Calculated properties

* SrIn2 in P63/mmc, r2SCAN structure: r2SCAN with spin–orbit coupling + Boltzmann transport with a constant mean free path (remark: the same calculation in r2SCAN missed its lab check; the mean Hall coefficient's sign depends on the scattering that is assumed; may not be converged; so anisotropic that a polycrystal's value can lie far from the mean) low-field Hall coefficient R0 for H ∥ a at T = 295 K -18.3 ×10⁻¹⁰ m³/C, initial slope dρ_H/dB of the ordinary Hall resistivity at 295 K for B ∥ c (negative if electron-like) -48.9 ×10⁻¹⁰ m³/C, direction-averaged ordinary low-field Hall coefficient RH at 295 K (negative for electrons) -28.5 ×10⁻¹⁰ m³/C
* Ru1 Si1 Zr1 in P-62m, structure optimized with r2SCAN: LAK + Boltzmann transport with a constant mean free path (remark: the same calculation in r2SCAN missed its lab check; so anisotropic that a polycrystal's value can lie far from the mean) low-field Hall coefficient R0 for H ∥ a at T = 295 K -3.29 ×10⁻¹⁰ m³/C, initial slope dρ_H/dB of the ordinary Hall resistivity at 295 K for B ∥ c (negative if electron-like) -3.75 ×10⁻¹⁰ m³/C, direction-averaged ordinary low-field Hall coefficient RH at 295 K (negative for electrons) -3.44 ×10⁻¹⁰ m³/C
* Ag1 F3 Rb1 in I4/mcm, structure optimized with r2SCAN: PBEsol + Boltzmann transport with a constant relaxation time (remark: the same calculation in r2SCAN missed its lab check on Hall coefficients for a constant mean free path; the mean Hall coefficient's sign depends on the scattering that is assumed) low-field Hall coefficient R0 for H ∥ a at T = 295 K 2.27 ×10⁻¹⁰ m³/C, initial slope dρ_H/dB of the ordinary Hall resistivity at 295 K for B ∥ c (negative if electron-like) 7.92 ×10⁻¹⁰ m³/C, direction-averaged ordinary low-field Hall coefficient RH at 295 K (negative for electrons) 4.16 ×10⁻¹⁰ m³/C
* Heusler Pd2ZrAl in Fm-3m, structure optimized with r2SCAN: r2SCAN with spin–orbit coupling + Boltzmann transport with a constant relaxation time (remark: the same calculation in r2SCAN missed its lab check on Hall coefficients for a constant mean free path; the lattice has imaginary phonons at 295 K in one or more functionals) initial slope dρ_H/dB of the ordinary Hall resistivity at 295 K (negative if electron-like) 0.286 ×10⁻¹⁰ m³/C
* Al1 Au2 Ti1 in Fm-3m, structure optimized with r2SCAN: r2SCAN + Boltzmann transport with a constant relaxation time (remark: this method missed its lab check on Hall coefficients for a constant mean free path; the lattice has imaginary phonons at 295 K in one or more functionals) initial slope dρ_H/dB of the ordinary Hall resistivity at 295 K (negative if electron-like) -3.94 ×10⁻¹⁰ m³/C
* L10 PdCd, structure optimized with r2SCAN: r2SCAN + Boltzmann transport with a constant relaxation time (remark: this method missed its lab check on Hall coefficients for a constant mean free path; the mean Hall coefficient's sign depends on the scattering that is assumed) low-field Hall coefficient R0 for H ∥ a at T = 295 K -0.412 ×10⁻¹⁰ m³/C, initial slope dρ_H/dB of the ordinary Hall resistivity at 295 K for B ∥ c (negative if electron-like) 0.911 ×10⁻¹⁰ m³/C, direction-averaged ordinary low-field Hall coefficient RH at 295 K (negative for electrons) 0.029 ×10⁻¹⁰ m³/C
* MAX-phase V2GeC, structure optimized with r2SCAN: LAK + Boltzmann transport with a constant relaxation time (remark: the same calculation in r2SCAN missed its lab check on Hall coefficients for a constant mean free path; the mean Hall coefficient's sign depends on the scattering that is assumed) low-field Hall coefficient R0 for H ∥ a at T = 295 K -0.520 ×10⁻¹⁰ m³/C, initial slope dρ_H/dB of the ordinary Hall resistivity at 295 K for B ∥ c (negative if electron-like) -0.455 ×10⁻¹⁰ m³/C, direction-averaged ordinary low-field Hall coefficient RH at 295 K (negative for electrons) -0.498 ×10⁻¹⁰ m³/C
* La1 Ni1 Sn1 in Pnma, r²SCAN geometry, b < c < a setting: r2SCAN with spin–orbit coupling + Boltzmann transport with a constant relaxation time (remark: the same calculation in r2SCAN missed its lab check on Hall coefficients for a constant mean free path) low-field Hall coefficient R0 for H ∥ a at T = 295 K 6.94 ×10⁻¹⁰ m³/C, low-field ordinary Hall constant at 295 K for a field applied along the b direction (positive if hole-like) 4.07 ×10⁻¹⁰ m³/C, initial slope dρ_H/dB of the ordinary Hall resistivity at 295 K for B ∥ c (negative if electron-like) 1.42 ×10⁻¹⁰ m³/C, direction-averaged ordinary low-field Hall coefficient RH at 295 K (negative for electrons) 4.14 ×10⁻¹⁰ m³/C
* Bi1 In2 in P63/mmc, structure optimized with r2SCAN: PBEsol + Boltzmann transport with a constant relaxation time (remark: the same calculation in r2SCAN missed its lab check on Hall coefficients for a constant mean free path; without dispersion, so weakly bound layers or chains may lie too far apart; a component's sign depends on the scattering that is assumed) low-field Hall coefficient R0 for H ∥ a at T = 295 K -3.83 ×10⁻¹⁰ m³/C, initial slope dρ_H/dB of the ordinary Hall resistivity at 295 K for B ∥ c (negative if electron-like) 0.130 ×10⁻¹⁰ m³/C, direction-averaged ordinary low-field Hall coefficient RH at 295 K (negative for electrons) -2.51 ×10⁻¹⁰ m³/C
* NiAs-type RhBi in P63/mmc, structure optimized with r2SCAN: PBEsol + Boltzmann transport with a constant mean free path (remark: the same calculation in r2SCAN missed its lab check; the lattice has imaginary phonons at 295 K in one or more functionals; the mean Hall coefficient's sign depends on the scattering that is assumed) low-field Hall coefficient R0 for H ∥ a at T = 295 K -0.113 ×10⁻¹⁰ m³/C, initial slope dρ_H/dB of the ordinary Hall resistivity at 295 K for B ∥ c (negative if electron-like) 0.380 ×10⁻¹⁰ m³/C, direction-averaged ordinary low-field Hall coefficient RH at 295 K (negative for electrons) 0.051 ×10⁻¹⁰ m³/C
* La2 Pb1 Pd2 in P4/mbm, structure optimized with r2SCAN: r2SCAN + Boltzmann transport with a constant relaxation time (remark: this method missed its lab check on Hall coefficients for a constant mean free path; the mean Hall coefficient's sign depends on the scattering that is assumed) low-field Hall coefficient R0 for H ∥ a at T = 295 K 2.49 ×10⁻¹⁰ m³/C, initial slope dρ_H/dB of the ordinary Hall resistivity at 295 K for B ∥ c (negative if electron-like) 0.236 ×10⁻¹⁰ m³/C, direction-averaged ordinary low-field Hall coefficient RH at 295 K (negative for electrons) 1.74 ×10⁻¹⁰ m³/C
* LuAuSi in P-6m2, r2SCAN structure: r2SCAN with spin–orbit coupling + Boltzmann transport with a constant mean free path (remark: the same calculation in r2SCAN missed its lab check; the mean Hall coefficient's sign depends on the scattering that is assumed) low-field Hall coefficient R0 for H ∥ a at T = 295 K -27.9 ×10⁻¹⁰ m³/C, initial slope dρ_H/dB of the ordinary Hall resistivity at 295 K for B ∥ c (negative if electron-like) 19.1 ×10⁻¹⁰ m³/C, direction-averaged ordinary low-field Hall coefficient RH at 295 K (negative for electrons) -12.2 ×10⁻¹⁰ m³/C
* A15 Mo3Al, structure optimized with r2SCAN: r2SCAN with spin–orbit coupling + Boltzmann transport with a constant mean free path (remark: the same calculation in r2SCAN missed its lab check; the mean Hall coefficient's sign depends on the scattering that is assumed) initial slope dρ_H/dB of the ordinary Hall resistivity at 295 K (negative if electron-like) -1.80 ×10⁻¹⁰ m³/C
* LiPdIn2 in Fm-3m: RPBE + Boltzmann transport with electron-phonon scattering (remark: the same calculation in r2SCAN missed its lab check on Hall coefficients for a constant mean free path) initial slope dρ_H/dB of the ordinary Hall resistivity at 295 K (negative if electron-like) 0.546 ×10⁻¹⁰ m³/C, phonon-limited μH(295 K) 5.2 cm2/V·s
* LuCuSn in P63mc, r2SCAN structure: HSE06 + Boltzmann transport with a constant mean free path (remark: the same calculation in r2SCAN missed its lab check; the mean Hall coefficient's sign depends on the scattering that is assumed; so anisotropic that a polycrystal's value can lie far from the mean) low-field Hall coefficient R0 for H ∥ a at T = 295 K -17.8 ×10⁻¹⁰ m³/C, initial slope dρ_H/dB of the ordinary Hall resistivity at 295 K for B ∥ c (negative if electron-like) -1.14 ×10⁻¹⁰ m³/C, direction-averaged ordinary low-field Hall coefficient RH at 295 K (negative for electrons) -12.2 ×10⁻¹⁰ m³/C
* Bi3 Sr1 in Pm-3m, structure optimized with r2SCAN: r2SCAN + Boltzmann transport with a constant mean free path (remark: this method missed its lab check; without dispersion, so weakly bound layers or chains may lie too far apart; the bands' parts of the mean Hall coefficient nearly cancel, so unequal scattering could change even its sign) initial slope dρ_H/dB of the ordinary Hall resistivity at 295 K (negative if electron-like) 1.24 ×10⁻¹⁰ m³/C
* Hf1 Sb1 in Cmcm, r2SCAN-relaxed structure, a < b < c: LAK + Boltzmann transport with a constant relaxation time (remark: the same calculation in r2SCAN missed its lab check on Hall coefficients for a constant mean free path; the mean Hall coefficient's sign depends on the scattering that is assumed) low-field Hall coefficient R0 for H ∥ a at T = 295 K -4.42 ×10⁻¹⁰ m³/C, low-field ordinary Hall constant at 295 K for a field applied along the b direction (positive if hole-like) 5.64 ×10⁻¹⁰ m³/C, initial slope dρ_H/dB of the ordinary Hall resistivity at 295 K for B ∥ c (negative if electron-like) -3.48 ×10⁻¹⁰ m³/C, direction-averaged ordinary low-field Hall coefficient RH at 295 K (negative for electrons) -0.752 ×10⁻¹⁰ m³/C
* C15 YIr2 in Fd-3m, structure optimized with r2SCAN: r2SCAN + Boltzmann transport with a constant relaxation time (remark: this method missed its lab check on Hall coefficients for a constant mean free path; the mean Hall coefficient's sign depends on the scattering that is assumed) initial slope dρ_H/dB of the ordinary Hall resistivity at 295 K (negative if electron-like) -1.05 ×10⁻¹⁰ m³/C
* Ge5 La2 Ru3 in Ibam, r2SCAN cell and atomic positions, with b > a > c: LAK + Boltzmann transport with a constant relaxation time (remark: the same calculation in r2SCAN missed its lab check on Hall coefficients for a constant mean free path; so anisotropic that a polycrystal's value can lie far from the mean) low-field Hall coefficient R0 for H ∥ a at T = 295 K 18.4 ×10⁻¹⁰ m³/C, low-field ordinary Hall constant at 295 K for a field applied along the b direction (positive if hole-like) 46.0 ×10⁻¹⁰ m³/C, initial slope dρ_H/dB of the ordinary Hall resistivity at 295 K for B ∥ c (negative if electron-like) -1.97 ×10⁻¹⁰ m³/C, direction-averaged ordinary low-field Hall coefficient RH at 295 K (negative for electrons) 20.8 ×10⁻¹⁰ m³/C
* Ba1 Si1 Zn1 in P63/mmc, structure optimized with r2SCAN: r2SCAN with spin–orbit coupling + Boltzmann transport with a constant mean free path (remark: the same calculation in r2SCAN missed its lab check; the mean Hall coefficient's sign depends on the scattering that is assumed; so anisotropic that a polycrystal's value can lie far from the mean) low-field Hall coefficient R0 for H ∥ a at T = 295 K -22.9 ×10⁻¹⁰ m³/C, initial slope dρ_H/dB of the ordinary Hall resistivity at 295 K for B ∥ c (negative if electron-like) 9.45 ×10⁻¹⁰ m³/C, direction-averaged ordinary low-field Hall coefficient RH at 295 K (negative for electrons) -12.1 ×10⁻¹⁰ m³/C
* Ca1 Cu4 P2 in P42/mnm, structure optimized with r2SCAN: LAK + Boltzmann transport with a constant mean free path (remark: the same calculation in r2SCAN missed its lab check; so anisotropic that a polycrystal's value can lie far from the mean) low-field Hall coefficient R0 for H ∥ a at T = 295 K 1.26 ×10⁻¹⁰ m³/C, initial slope dρ_H/dB of the ordinary Hall resistivity at 295 K for B ∥ c (negative if electron-like) -19.6 ×10⁻¹⁰ m³/C, direction-averaged ordinary low-field Hall coefficient RH at 295 K (negative for electrons) -5.71 ×10⁻¹⁰ m³/C
* LaNiSi2 in Cmcm, r2SCAN structure, axes c < a < b: HSE06 + Boltzmann transport with a constant relaxation time (remark: the same calculation in r2SCAN missed its lab check on Hall coefficients for a constant mean free path; so anisotropic that a polycrystal's value can lie far from the mean) low-field Hall coefficient R0 for H ∥ a at T = 295 K 3.46 ×10⁻¹⁰ m³/C, low-field ordinary Hall constant at 295 K for a field applied along the b direction (positive if hole-like) 0.180 ×10⁻¹⁰ m³/C, initial slope dρ_H/dB of the ordinary Hall resistivity at 295 K for B ∥ c (negative if electron-like) 3.21 ×10⁻¹⁰ m³/C, direction-averaged ordinary low-field Hall coefficient RH at 295 K (negative for electrons) 2.28 ×10⁻¹⁰ m³/C
* Nb5Ge3 in P63/mcm, r2SCAN structure: PBEsol + Boltzmann transport with a constant relaxation time (remark: the same calculation in r2SCAN missed its lab check on Hall coefficients for a constant mean free path; the mean Hall coefficient's sign depends on the scattering that is assumed) low-field Hall coefficient R0 for H ∥ a at T = 295 K 4.13 ×10⁻¹⁰ m³/C, initial slope dρ_H/dB of the ordinary Hall resistivity at 295 K for B ∥ c (negative if electron-like) -7.04 ×10⁻¹⁰ m³/C, direction-averaged ordinary low-field Hall coefficient RH at 295 K (negative for electrons) 0.409 ×10⁻¹⁰ m³/C
* Y2ReC2 in Pnma, r2SCAN structure, axes b < a < c: LAK + Boltzmann transport with a constant relaxation time (remark: the same calculation in r2SCAN missed its lab check on Hall coefficients for a constant mean free path; the mean Hall coefficient's sign depends on the scattering that is assumed) low-field Hall coefficient R0 for H ∥ a at T = 295 K -7.91 ×10⁻¹⁰ m³/C, low-field ordinary Hall constant at 295 K for a field applied along the b direction (positive if hole-like) 10.8 ×10⁻¹⁰ m³/C, initial slope dρ_H/dB of the ordinary Hall resistivity at 295 K for B ∥ c (negative if electron-like) -9.52 ×10⁻¹⁰ m³/C, direction-averaged ordinary low-field Hall coefficient RH at 295 K (negative for electrons) -2.20 ×10⁻¹⁰ m³/C